Calculated properties

Q: What does r2SCAN+rVV10 give for the (201) surface of NaSn3Te4 in Cmmm?
A: The surface energy per unit area is 0.3 J m⁻².

Task: estimate the r²SCAN result for the (131) surface of SrRhSi2 in Cmcm.
Answer: surface energy per unit area 1.0 J m⁻²

Task: estimate the r²SCAN result for the (11-21) surface of BaPd3In2 in P6/mmm (remark: perhaps lowered by a distortion).
Answer: surface energy per unit area 0.9 J m⁻²

Q: What does PBEsol give for the Ti3AlC2 MAX phase(10-11) surface?
A: The surface energy per unit area is 2.4 J m⁻².

Q: What does r²SCAN give for the triclinic Cu2InAlSe3S(1-10) surface in P1, No. 1?
A: The surface energy per unit area is 0.5 J m⁻².

Task: estimate the r²SCAN result for the (110) surface of PtGe2 in Pnnm.
Answer: surface energy per unit area 1.0 J m⁻²

Task: estimate the r²SCAN result for the rhombohedral Cd2SnO4(01-12) surface in R-3, No. 148.
Answer: surface energy per unit area 0.9 J m⁻²

Q: What does r²SCAN give for the (221) surface of A15 V3Ge in Pm-3n?
A: The surface energy per unit area is 2.4 J m⁻².